When a Zn atom (neighbours O at 1.92, 1.95, 2.07 and 2.12 Å; H at 1.79 Å; nearest metal In at 3.12 Å; 1.79 Å from the defect) at interstitial H (charge 0; as H on metal; nearest metals Zn at 1.7 Å, Zn at 1.8 Å, Zn at 3.0 Å, In at 3.6 Å and In at 3.7 Å) in non-crystalline In–Ga–Zn oxide with [In]:[Ga]:[Zn] = 3:1:2 is calculated with LAK on r2SCAN geometries (remark: a learned potential made the glass; the structure isn't a minimum in HSE06; this form is never the stable one in HSE06), the net s spin on the atom (in its PAW sphere) is -0.015 electrons, the net p spin on the atom (in its PAW sphere) is -0.010 electrons and the net d spin on the atom (in its PAW sphere) is 0.112 electrons.
We ran r²SCAN on a Ga atom (neighbours O at 1.87, 1.90, 1.91, 2.01 and 2.02 Å; nearest metal Ga at 2.87 Å; 5.08 Å from the defect) at an O vacancy (charge +1; the missing O was bonded to 1 In, 2 Ga and 1 Zn; nearest metals Ga at 1.8 Å, Zn at 2.3 Å, Ga at 2.4 Å, In at 2.5 Å and Ga at 3.6 Å) in non-crystalline In–Ga–Zn oxide with [In]:[Ga]:[Zn] = 1:2:1 (remark: a learned potential made the glass; this form is never the stable one in HSE06) and found that its net s spin on the atom (in its PAW sphere) is 0.003 electrons, its net p spin on the atom (in its PAW sphere) is 0.002 electrons and its net d spin on the atom (in its PAW sphere) is 0.001 electrons.
We ran LAK on r2SCAN geometries on an O atom (neighbours Ga at 1.81 Å (which has 3 O), Zn at 2.01 Å (4 O), In at 2.11 Å (5 O); 4.11 Å from the defect) at an O vacancy holding one H (charge 0; as H on metal; the missing O was bonded to 1 Ga and 2 Zn; nearest metals Zn at 1.9 Å, Ga at 1.9 Å, Zn at 2.2 Å, Ga at 2.8 Å and Zn at 2.9 Å) in amorphous InGaZnO4 (remark: a learned potential made the glass; the structure isn't a minimum in HSE06; this form is never the stable one in HSE06) and found that its net s spin on the atom (in its PAW sphere) is 0.005 electrons and its net p spin on the atom (in its PAW sphere) is 0.070 electrons.
When a Ga atom (neighbours O at 1.87, 1.88, 1.91 and 1.93 Å; nearest metal In at 2.76 Å; 2.37 Å from the defect) at an O vacancy (charge +1; the missing O was bonded to 1 In, 2 Ga and 1 Zn; nearest metals In at 2.1 Å, Ga at 2.4 Å, Zn at 2.6 Å, Ga at 2.8 Å and Zn at 3.2 Å) in non-crystalline In–Ga–Zn oxide with [In]:[Ga]:[Zn] = 1:4:1 is calculated with HSE06 on r2SCAN geometries (remark: a learned potential made the glass; this form is never the stable one in HSE06), the net s spin on the atom (in its PAW sphere) is 0.017 electrons, the net p spin on the atom (in its PAW sphere) is 0.023 electrons and the net d spin on the atom (in its PAW sphere) is 0.014 electrons.
We ran HSE06 on r2SCAN geometries on a Ga atom (neighbours O at 1.82, 1.83, 1.84 and 1.88 Å; nearest metal Ga at 3.03 Å; 3.05 Å from the defect) at interstitial H (charge 0; as H on metal; nearest metals Ga at 2.1 Å, Ga at 2.1 Å, Ga at 2.6 Å, Ga at 3.0 Å and Ga at 3.1 Å) in non-crystalline In-Ga oxide of metal composition In:Ga = 1:5 (remark: a learned potential made the glass; this form is never the stable one in HSE06) and found that its net s spin on the atom (in its PAW sphere) is -0.001 electrons, its net p spin on the atom (in its PAW sphere) is -0.001 electrons and its net d spin on the atom (in its PAW sphere) is 0.001 electrons.
When a Ga atom (neighbours O at 1.81, 1.81 and 1.83 Å; nearest metal Ga at 3.12 Å; 1.88 Å from the defect) at an O vacancy holding one H (charge 0; as H on metal; the missing O was bonded to 1 In and 2 Ga; nearest metals Ga at 1.8 Å, Ga at 1.9 Å, In at 2.2 Å, Ga at 3.5 Å and Ga at 3.8 Å) in amorphous In-Ga-Zn oxide (In:Ga:Zn = 2:3:1) is calculated with r²SCAN (remark: a learned potential made the glass; this form is never the stable one in HSE06), the net s spin on the atom (in its PAW sphere) is 0.020 electrons, the net p spin on the atom (in its PAW sphere) is 0.044 electrons and the net d spin on the atom (in its PAW sphere) is 0.012 electrons.
When an O atom (neighbours Ga at 1.87 Å (which has 4 O), Ga at 1.89 Å (4 O), Ga at 2.14 Å (5 O); 2.82 Å from the defect) at an O vacancy (charge +1; the missing O was bonded to 3 Ga; nearest metals Ga at 1.7 Å, Ga at 2.0 Å, Ga at 2.3 Å, Ga at 3.1 Å and Ga at 3.6 Å) in amorphous Ga2O3 is calculated with r²SCAN (remark: a learned potential made the glass; this form is never the stable one in HSE06), the net s spin on the atom (in its PAW sphere) is 0.008 electrons and the net p spin on the atom (in its PAW sphere) is 0.055 electrons.
When a Ga atom (neighbours O at 1.82, 1.84, 1.84 and 1.86 Å; nearest metal Zn at 2.99 Å; 4.49 Å from the defect) at an O vacancy (charge +1; the missing O was bonded to 2 Ga and 2 Zn; nearest metals Zn at 1.6 Å, Ga at 1.8 Å, Ga at 2.3 Å, Zn at 2.4 Å and Ga at 3.4 Å) in amorphous In-Ga-Zn oxide (In:Ga:Zn = 1:3:2) is calculated with LAK on r2SCAN geometries (remark: a learned potential made the glass; this form is never the stable one in HSE06), the net s spin on the atom (in its PAW sphere) is 0.002 electrons, the net p spin on the atom (in its PAW sphere) is 0.003 electrons and the net d spin on the atom (in its PAW sphere) is 0.001 electrons.
We ran HSE06 on r2SCAN geometries on a Ga atom (neighbours O at 1.87, 1.91, 1.95 and 2.01 Å; nearest metal Ga at 2.81 Å; 1.75 Å from the defect) with the most spin in its sphere at an O vacancy (charge +1; the missing O was bonded to 3 Ga; nearest metals Ga at 1.8 Å, Ga at 1.9 Å, Ga at 2.7 Å, Ga at 3.4 Å and Zn at 3.4 Å) in non-crystalline Ga-Zn oxide of metal composition Ga:Zn = 2:1 (remark: a learned potential made the glass; this form is never the stable one in HSE06) and found that its net s spin on the atom (in its PAW sphere) is 0.072 electrons, its net p spin on the atom (in its PAW sphere) is 0.064 electrons and its net d spin on the atom (in its PAW sphere) is 0.011 electrons.
We ran LAK on r2SCAN geometries on a Zn atom (neighbours O at 1.90, 1.92, 1.99 and 2.08 Å; nearest metal Ga at 2.72 Å; 4.28 Å from the defect) at an O vacancy (charge +1; the missing O was bonded to 2 Ga and 2 Zn; nearest metals Ga at 1.8 Å, Zn at 1.9 Å, Ga at 2.4 Å, Zn at 2.4 Å and Ga at 3.5 Å) in non-crystalline In–Ga–Zn oxide with [In]:[Ga]:[Zn] = 1:3:6 (remark: a learned potential made the glass; this form is never the stable one in HSE06) and found that its net s spin on the atom (in its PAW sphere) is 0.001 electrons, its net p spin on the atom (in its PAW sphere) is 0.002 electrons and its net d spin on the atom (in its PAW sphere) is 0.002 electrons.
When an O atom (neighbours Ga at 1.91 Å (which has 5 O), Zn at 1.97 Å (4 O), In at 2.17 Å (6 O), Zn at 2.34 Å (5 O); 2.36 Å from the defect) at interstitial H (charge 0; as H on metal; nearest metals Ga at 1.9 Å, Zn at 2.6 Å, Ga at 2.7 Å, Ga at 2.8 Å and In at 2.9 Å) in non-crystalline In–Ga–Zn oxide with [In]:[Ga]:[Zn] = 2:1:1 is calculated with r²SCAN (remark: a learned potential made the glass; this form is never the stable one in HSE06), the net s spin on the atom (in its PAW sphere) is 0.003 electrons and the net p spin on the atom (in its PAW sphere) is 0.140 electrons.
When an O atom (neighbours Ga at 1.84 Å (which has 4 O), Ga at 1.93 Å (4 O), Ga at 1.95 Å (4 O); 2.48 Å from the defect) at an O vacancy (charge +1; the missing O was bonded to 1 In and 2 Ga; nearest metals In at 1.9 Å, Ga at 1.9 Å, Ga at 2.3 Å, Ga at 3.1 Å and Ga at 3.7 Å) in non-crystalline In-Ga oxide of metal composition In:Ga = 1:2 is calculated with HSE06 on r2SCAN geometries (remark: a learned potential made the glass; this form is never the stable one in HSE06), the net s spin on the atom (in its PAW sphere) is 0.009 electrons and the net p spin on the atom (in its PAW sphere) is 0.039 electrons.